{"formula": "orthorhombic AlInGa6Sb6As2", "sg": "Imm2", "xc": "PET-MAD-S 1.6 (machine-learned potential)", "cell volume per atom [Å3/atom]": 28.2}
{"formula": "monoclinic SnGeBi4Te8", "sg": "C2/m", "case": "two-dimensional crystal, 2 monolayers", "xc": "r2SCAN+rVV10", "E_vac − E_CBM [eV]": 4.39}
{"formula": "tetragonal FeCo2Ni3", "sg": "P4mm", "case": "(110) surface, 3.5 Å thick layer", "xc": "MACE-MPA-0 (machine-learned potential)", "surface energy [J/m^2]": 2.25}
{"formula": "monoclinic HfTiNbVO8", "sg": "Pm", "xc": "PET-OMat-S (machine-learned potential)", "highest Gamma-point phonon wavenumber of the calculated cell [cm-1]": 769.6, "mixing energy relative to HfTi2VO8 and HfNb2VO8 in the P2/m structure [meV/atom]": -26.02}